Computed values

Q: What does r²SCAN give for the (10-10) surface plane of Sc4RhInGa2 [R-3m] (6.8 Å film)?
A: The nearest-neighbor distance averaged over all atoms is 2.733 Å, the height difference between the highest and lowest nuclei in the film is 5.778 Å and the separation of the closest pair of atoms is 2.508 Å.

Q: What does r2SCAN+rVV10 give for Sn_Pb in PbRu2TiO6 [R3] (1 in 4) (remark: doubtful: it includes the strain energy of another functional's geometry)?
A: The substitutional energy is -0.39 eV.

Task: estimate the r2SCAN+SOC result for the (110) surface plane of Zr5Se4 [I4/m] (21.9 Å film).
Answer: average DOS within approximately ±0.2 eV of the Fermi level 0.553 states/eV per atom

Task: estimate the PET-MAD-S 1.6 (machine-learned potential) result for Ti4InSnC2 [P-6m2].
Answer: bulk modulus 122 GPa

Task: estimate the GGA-PBEsol result for Ti4BiN2S [P-6m2].
Answer: C33 239.0 GPa, C44 85.43 GPa, ν (Hill average) 0.283, polycrystalline longitudinal elastic wave velocity vl 6.095 km/s, aggregate shear-wave velocity VS 3.355 km/s and Debye temperature from elastic constants 469.0 K

Q: What does PBEsol+DMFT give for a neutral W-on-Nb antisite in TaNbW2C3 [R3m] (28-atom cell)?
A: The long-time d-shell moment in the paramagnet (maximum over sites) is 0.117 μB and the max. instantaneous d moment is 1.687 μB.

Task: estimate the r²SCAN result for BaNiGa2 [Cmcm].
Answer: average DOS within approximately ±0.2 eV of the Fermi level 0.562 states/eV per atom

Task: estimate the optB88-vdW result for C_N (next to 6 Nb) in TiNb2N3 [P-6m2] (1 in 12).
Answer: average DOS within approximately ±0.4 eV of the Fermi level 0.520 states/eV per atom

Task: estimate the HSE result for Co3Si7 [Im-3m].
Answer: theoretical maximum bandgap in the neighbourhood of the Fermi energy 0.478 eV and theoretical E_LUMO − E_HOMO 0.478 eV

Q: What does GGA-PBEsol give for P_Se in Y2CdSe4 [I41/amd] (1 in 16)?
A: The substitutional energy is 2.47 eV.

Task: estimate the r²SCAN result for Sb substituting for Ge (10-fold site) in HfTi3Ge2Si6 [C2] (1 in 6).
Answer: average DOS within approximately ±0.4 eV of the Fermi level 0.314 states/eV per atom

Q: What does SOGGA give for AgCu8 [R-3] (remark: doubtful: it includes the strain energy of another functional's geometry)?
A: The enthalpy of formation is 0.05 eV per atom.

Task: estimate the SevenNet-0+D3(BJ) (machine-learned potential) result for v_Cd (q = 0) (site 1 of 2) in CdZn2O3 [Pm] (24-atom cell, from the pure elements).
Answer: ΔEf 4.74 eV

Task: estimate the GGA-PBEsol result for the (010) surface plane of monoclinic scandium oxyfluoride [P21/c] (7.7 Å film).
Answer: E_surf 2.04 J/m²

Q: What does r²SCAN give for a (100) thin film of Ti2Pd2Ag (about 15 Å thick (on the ordered crystal's own axes), with Ni for the outermost Pd) (remark: doubtful)?
A: The vacuum work function is 3.84 eV.

Task: estimate the GGA-PBEsol result for RbMnVCl6 [P312].
Answer: magnetic moment per atom 0.78 μB/atom